First-principles data

| compound | symmetry | case | theory | remark | nearest-neighbour Cu–Se distance, charge state +2 [Å] | copper displacement from the lattice site in the +2 charge state [Å] | nearest-neighbour Cu–Se distance, charge state -1 [Å] | copper displacement from the lattice site in the -1 charge state [Å] | nearest-neighbour Cu–Se distance, charge state -2 [Å] | copper displacement from the lattice site in the -2 charge state [Å] |
|---|---|---|---|---|---|---|---|---|---|---|
| orthorhombic Sb2Se3 | Pnma | Cu on Sb's site, on the 4c site with 5 Se neighbours at a mean 2.84 Å | r²SCAN+rVV10 | this charge state isn't settled | 2.41 | 1.77 | 2.38 | 0.72 | 2.33 | 1.19 |